Calculated properties

Task: estimate the optB88-vdW result for ScZrP2 in R-3m.
Answer: density of states within about 0.2 eV of the Fermi level 0.395 states/eV per atom and mean Fermi velocity 6.116 10⁵ m/s

Q: What does HLE17 give for TiCoIrAl in Pmmm?
A: The density of states within about 0.2 eV of the Fermi level is 0.412 states/eV per atom, the mean Fermi velocity is 3.706 10⁵ m/s, the spin polarisation near the Fermi level is 77.44 % and the largest spin moment on one atom is 1.261 μB.

Q: What does HSE06 hybrid DFT give for tau-MnAl in P4/mmm?
A: The density of states within about 0.2 eV of the Fermi level is 0.337 states/eV per atom, the spin polarisation near the Fermi level is -43.59 % and the largest spin moment on one atom is 3.929 μB.
Measurements on MnAl (τ, P4/mmm) find an ordered moment of 1.94 μB (for Mn).

Task: estimate the vdW-DF3-opt1 result for IrPt2Al2 in P-3m1 (P = 5 GPa).
Answer: density of states within about 0.2 eV of the Fermi level 0.238 states/eV per atom